Relaxed structures from a DFT study of a Si dangling bond (backed by two O and one Ge) near the interface of SiO2 on Ge(001)

They can include metastable forms and reference structures, such as a clean host or a free molecule. Learned potentials proposed many of the starting structures, and made any amorphous part.

A reaction's end (Ge96H4O71Si30, charge +1, net moment 1 μB), relaxed in HSE06:
201
Lattice="11.3532 0 0 0 11.3532 0 -0.0758 -0.4005 28.642" pbc="T T T"
O 8.204 7.944 0.02
O 11.322 5.742 0.386
Ge 9.599 10.459 0.376
O 5.68 11.203 0.403
Ge 6.982 6.908 0.799
Ge 10.287 4.392 0.873
Ge 3.674 3.688 1.04
Ge 4.508 10.058 1.046
Ge 6.666 1.158 1.06
Ge 2.017 1.863 1.086
Ge 1.208 6.73 1.145
H 10.559 9.243 1.235
Ge 8.439 5.459 2.147
Ge 8.414 0.017 2.333
Ge 0.08 2.767 2.289
Ge 5.657 8.341 2.304
Ge 2.877 -0.033 2.365
Ge 5.454 2.748 2.393
Ge 2.766 5.44 2.447
Ge -0.001 8.388 2.433
Ge 9.94 1.377 3.686
Ge 7.033 4.127 3.673
Ge 4.212 6.954 3.724
Ge 9.774 6.95 3.67
Ge 7.098 9.772 3.714
Ge 1.401 9.915 3.732
Ge 4.228 1.28 3.904
Ge 1.342 4.12 3.894
Ge 11.298 -0.073 5.148
Ge 8.466 2.738 5.114
Ge 5.648 5.552 5.134
Ge 2.779 8.395 5.12
Ge 11.246 5.599 5.162
Ge 8.47 8.379 5.165
Ge 5.687 11.187 5.186
Ge 2.783 2.701 5.265
Ge 1.344 1.298 6.625
Ge 7.085 1.296 6.569
Ge 4.234 4.148 6.592
Ge 9.842 4.168 6.57
Ge 1.349 7 6.567
Ge 7.035 6.972 6.572
Ge 4.201 9.797 6.564
Ge 9.901 9.813 6.557
Ge 5.645 2.71 7.991
Ge 11.277 2.751 7.978
Ge 2.784 5.566 7.975
Ge 8.443 5.568 8.003
Ge 5.608 8.376 7.973
Ge 11.303 8.412 8.005
Ge 2.777 11.215 7.99
Ge 8.481 11.225 7.98
Ge 4.204 1.282 9.396
Ge 9.883 1.315 9.379
Ge 1.366 4.142 9.403
Ge 7.047 4.135 9.419
Ge 4.201 6.974 9.4
Ge 9.871 6.981 9.422
Ge 1.361 9.826 9.431
Ge 7.025 9.805 9.377
Ge 5.612 -0.148 10.81
Ge 11.287 -0.071 10.811
Ge 2.779 2.693 10.813
Ge 8.467 2.696 10.806
Ge 5.61 5.547 10.814
Ge 11.305 5.555 10.825
Ge 2.799 8.401 10.804
Ge 8.429 8.411 10.818
Ge 7.049 1.26 12.204
Ge 4.213 4.1 12.217
Ge 9.899 4.087 12.223
Ge 1.386 6.999 12.205
Ge 7.004 6.985 12.24
Ge 9.825 9.892 12.197
Ge 1.355 1.299 12.275
Ge 4.189 9.806 12.259
Ge 11.302 8.506 13.51
Ge 5.647 2.652 13.609
Ge 2.801 5.537 13.591
Ge 8.447 5.515 13.563
Ge 2.745 -0.158 13.691
Ge 8.408 -0.111 13.713
Ge 11.289 2.696 13.722
Ge 5.572 8.382 13.702
Ge 9.924 6.994 14.802
Ge 4.184 1.279 15.047
Ge 7.075 4.073 14.996
Ge 1.342 4.218 15.065
Ge 4.133 6.955 15.103
Ge 1.334 9.769 15.129
Ge 6.973 9.79 15.143
Ge 9.843 1.284 15.172
Ge 0.374 6.18 16.196
Ge 3.041 3.01 16.31
Ge 5.477 5.308 16.328
Ge 8.697 8.461 16.261
Ge 8.781 3.076 16.436
Ge 2.228 7.852 16.353
Ge 5.537 -0.109 16.529
Ge 11.001 10.924 16.522
H 9.862 4.147 16.585
O 9.935 9.563 16.817
O 4.215 4.204 16.882
O 6.641 0.986 17.361
O 10.856 6.036 17.743
O 8.281 7.637 17.75
O 2.427 2.33 17.833
O 6.461 5.696 17.756
H 2.525 8.171 17.815
O 4.599 10.435 17.815
O 8.342 2.733 18.121
O 5.732 8.113 18.105
O 11.255 -0.002 18.225
Si 6.944 7.082 18.438
Si 7.028 1.935 18.613
O 1.253 4.498 18.727
Si 5.162 9.383 18.917
O 5.838 2.943 18.985
Si 2.197 3.261 19.129
Si 0.131 5.569 19.152
O 8.926 10.571 19.364
Si 10.53 10.727 19.538
O 3.546 3.918 19.686
O 6.37 10.006 19.764
O 0.791 6.854 19.88
O 4.024 8.849 19.911
O 11.048 9.237 19.867
O 7.275 1.101 19.965
O 7.268 7.002 20.04
Si 5.058 3.724 20.137
O 10.378 4.875 20.081
Si 7.609 10.903 20.224
O 1.578 2.406 20.35
O 5.604 5.197 20.408
O 10.841 0.344 20.792
Si 0.479 8.176 20.754
Si 6.879 5.845 21.114
O 9.553 2.605 21.213
O 8.063 4.766 21.248
Si 9.568 4.217 21.3
Si 3.38 8.394 21.311
O 1.843 8.874 21.277
O 3.357 6.776 21.486
O 5.119 2.995 21.582
O 1.665 4.544 21.847
O 7.832 10.654 21.797
Si 10.441 1.433 21.904
Si 1.607 2.898 21.896
O 11.045 7.686 22.089
Si 2.65 5.694 22.475
O 4.181 9.13 22.509
O 0.361 2.158 22.583
O 6.461 6.321 22.614
O 10.299 4.606 22.698
O 2.882 2.428 22.75
Si 4.241 3.283 22.91
O 9.655 0.671 23.099
Si 8.167 0.07 23.173
O 3.848 4.84 23.165
O 7.166 1.31 23.425
O 1.741 6.584 23.479
Si 0.338 7.405 23.55
O 4.848 0.162 23.582
Si 4.329 10.015 23.848
O 8.317 5.314 24.128
Si 7.054 6.288 24.123
Si 5.782 1.294 24.246
O 5.082 2.74 24.158
Si 9.907 5.141 24.159
O 0.579 8.841 24.241
O 10.652 6.545 24.431
O 7.538 7.789 24.435
O 7.943 10.365 24.378
O 2.885 10.161 24.534
O 5.455 9.343 24.808
Si 7.045 9.196 25.026
Si 1.611 9.519 25.258
O 10.232 4.135 25.389
O 6.145 5.743 25.373
O 6.077 1.051 25.829
O 8.301 2.465 26.086
O 0.822 10.646 26.128
O 2.167 8.367 26.251
Si 9.219 3.709 26.574
O 7.381 9.147 26.627
Si 6.879 2.087 26.774
Si 6.568 5.018 26.775
O 6.037 3.486 26.891
O 8.198 4.95 26.923
Si 8.605 8.48 27.447
Si 0.81 10.932 27.716
Si 2.38 8.424 27.837
O 9.963 3.268 27.932
O 1.698 0.877 28.055
O 6.007 5.842 28.063
O 7.218 1.471 28.22
O 3.875 8.891 28.202
H 3.962 3.666 28.254
O 10.705 -0.163 28.39
O 2.042 6.982 28.439
O 1.362 9.567 28.443
